DFT results

Hf2Nb3N5 (space group R-3m) / PET-MAD-S 1.6 (machine-learned potential) / elastic stiffness c44: 159.6 GPa / Voigt-Reuss-Hill Poisson ratio ν_VRH: 0.301 / polycrystalline longitudinal sound velocity: 5.962 km/s / transverse sound velocity v_t of the polycrystalline aggregate: 3.183 km/s / elastic Debye temperature θ_D: 473.1 K
ordered In0.5Al0.5As (space group #156) / PET-OMat-S (machine-learned potential) / elastic stiffness c44: 26.51 GPa / Voigt-Reuss-Hill Poisson ratio ν_VRH: 0.266 / hardness (Vickers, empirical estimate): 4.619 GPa / polycrystalline longitudinal sound velocity: 4.579 km/s / transverse sound velocity v_t of the polycrystalline aggregate: 2.585 km/s / elastic Debye temperature θ_D: 287.3 K